Simulation summary

With r2SCAN with HSE06 band edges, we obtain for a Sn-on-P substitution in InAlP2 (indium aluminum phosphide) [P-4m2] (remark: a charge may not be stable; this method missed its lab check) a (+2/+1) double donor level above the valence band of 0.05 eV and a (+2/+1) double donor level below the conduction band of 2.21 eV.

With ωB97X-D3(BJ), we obtain for the gas-phase ligand exchange SiF4 + SiCl(CH3)3 → SiClF3 + SiF(CH3)3 a d(Si-F) for the reacting bond of reactant 1 of 1.57 Å, a Si–F Mayer bond order in the first reactant (reacting bond) of 1.20, a q_Hirshfeld(Si) in the first reactant of 0.69 e, an internuclear distance of the reacting Si–Cl bond in the second reactant of 2.08 Å, a Mayer bond order of the reacting Si-Cl bond in the second reactant of 1.09 and a q_Hirshfeld(Si) in reactant 2 of 0.39 e.